{"compound": "ZnAgZr4(1 1 0) surface", "space_group": "P4/mmm, no. 123", "system": "9.2 Å film", "method": "DFT (r2SCAN)", "WF [eV]": 4.05}
{"compound": "SnGeBi4Te8", "system": "substitutional Pb on the Bi site (site 2 of 2) in a sheet, 1 in 8", "method": "optB88-vdW", "WF [eV]": 5.26}
{"compound": "Co5Mn(1 0 1) surface", "space_group": "P4/mmm, no. 123", "system": "4.7 Å film", "method": "DFT-PBEsol", "WF [eV]": 4.67}
{"compound": "AuYMg2(1 1 0) surface", "space_group": "Cmcm, no. 63", "system": "12.1 Å film", "method": "optB86b-vdW", "WF [eV]": 3.89}
{"compound": "Pb2Ti6O(10-10) surface", "space_group": "P-3m1, no. 164", "system": "15.4 Å film", "method": "DFT-PBEsol", "WF [eV]": 4.07}
{"compound": "VIr3", "space_group": "P63/mmc", "system": "(0001) surface, 8.6 Å film", "method": "BLYP", "WF [eV]": 4.84}
{"compound": "CuSiAsS", "space_group": "R3m", "system": "(11-20) surface, 5.6 Å film", "method": "DFT (r2SCAN)", "WF [eV]": 5.37}
{"compound": "Cu2V(0 0 1) surface", "space_group": "I4/mmm, no. 139", "system": "11.3 Å film", "method": "AM05", "WF [eV]": 3.89}
{"compound": "Zn3Au4Ni(1 1 0) surface", "space_group": "P4/mmm, no. 123", "system": "4.4 Å film", "method": "hybrid DFT (HSE06)", "WF [eV]": 4.60}
{"compound": "AsSeCl", "space_group": "P63mc, no. 186", "system": "two-dimensional (2D) nanosheet, 3 layers", "method": "r²SCAN+D3(BJ)", "remark": "doubtful", "WF [eV]": 7.02}
{"compound": "ZrCoCu2", "space_group": "I4/mmm", "system": "(100) surface, 3.6 Å film", "method": "DFT-PBEsol", "WF [eV]": 3.75}
{"compound": "LaTi2Rh2", "space_group": "I4/mmm", "system": "(100) surface, 6.4 Å film", "method": "DFT (r2SCAN)", "WF [eV]": 3.63}
{"compound": "Al3ZnSc3Ge2(10-10) surface", "space_group": "P-62m, no. 189", "system": "11.7 Å film", "method": "DFT-PBEsol", "WF [eV]": 3.45}
{"compound": "NiZrSi(0 0 1) surface", "space_group": "P4/nmm, no. 129", "system": "12.7 Å film", "method": "hybrid DFT (HSE06)", "WF [eV]": 3.07}
{"compound": "VCs2F4(1 0 0) surface", "space_group": "I4/mmm, no. 139", "system": "6.3 Å film", "method": "DFT-PBEsol", "remark": "not the ground state", "WF [eV]": 1.40}
{"compound": "RuPtZnAl", "space_group": "F-43m", "system": "(110) surface, 4.2 Å film", "method": "DFT-PBEsol", "WF [eV]": 4.83}
{"compound": "RuCrTa6(1 0 0) surface", "space_group": "I4/mmm, no. 139", "system": "11.2 Å film", "method": "MS-PBEl", "WF [eV]": 4.50}
{"compound": "WU2(1 0 0) surface", "space_group": "I4/mmm, no. 139", "system": "6.8 Å film", "method": "r²SCAN+SOC", "WF [eV]": 3.57}
{"compound": "ZrAg5", "space_group": "P4/mmm", "system": "(110) surface, 6.2 Å film", "method": "r²SCAN+SOC", "WF [eV]": 4.09}
{"compound": "Al2Rh3Mo(1 1 0) surface", "space_group": "P4/mmm, no. 123", "system": "6.1 Å film", "method": "vdW-DF-cx", "WF [eV]": 4.62}
{"compound": "SnAgNd(11-20) surface", "space_group": "P63mc, no. 186", "system": "4.7 Å film", "method": "DFT-PBEsol", "WF [eV]": 3.66}
{"compound": "GaIn2Mg3(0 1 0) surface", "space_group": "Cmmm, no. 65", "system": "20.4 Å film", "method": "HSEsol", "WF [eV]": 3.90}
{"compound": "AlCu2Ca", "system": "slab model of the (11-20) surface, about 10 Å thick, with Sn for the outermost Al", "method": "DFT (r2SCAN)", "WF [eV]": 4.04}
{"compound": "PtFeHf4(1 0 1) surface", "space_group": "P4/mcc, no. 124", "system": "4.2 Å film", "method": "vdW-DF3-opt2", "WF [eV]": 3.99}
{"compound": "PtScMg(10-10) surface", "space_group": "P-62m, no. 189", "system": "12.3 Å film", "method": "r²SCAN+SOC", "WF [eV]": 3.35}
{"compound": "NiSrSi2", "system": "slab model of the (11-20) surface, about 10 Å thick (on the ordered crystal's own axes), with Ir for the outermost Ni", "method": "HSEsol", "WF [eV]": 3.49}
{"compound": "Zn5Rh6B(0 1 0) surface", "space_group": "Immm, no. 71", "system": "8.9 Å film", "method": "hybrid DFT (HSE06)", "WF [eV]": 4.18}
{"compound": "AgHf6Sb2", "system": "slab model of the (10-10) surface, about 13 Å thick (on the ordered crystal's own axes), with Zr for the outermost Hf", "method": "HSEsol", "WF [eV]": 4.00}
{"compound": "Cu8Rh(1 1 0) surface", "space_group": "I4/mmm, no. 139", "system": "21.5 Å film", "method": "DFT (r2SCAN)", "WF [eV]": 4.58}
{"compound": "Al5GaMn4(1 0 0) surface", "space_group": "C2/m, no. 12", "system": "5.9 Å film", "method": "hybrid DFT (HSE06)", "WF [eV]": 4.26}
{"compound": "GaZnIr(10-10) surface", "space_group": "P-62m, no. 189", "system": "20.5 Å film", "method": "DFT-PBEsol", "WF [eV]": 4.73}
{"compound": "La3P2S(11-20) surface", "space_group": "P-3m1, no. 164", "system": "4.2 Å film", "method": "TM", "WF [eV]": 2.37}